Computed values

1. Zn₇S₅Te₂ [R3m, no. 160]: DFT-r2SCAN mh* (harmonic average over directions) 0.311 m0
2. SnC₂N₂Te₂ [P1̄, no. 2]: MGGAC mh* (harmonic average over directions) 0.565 m0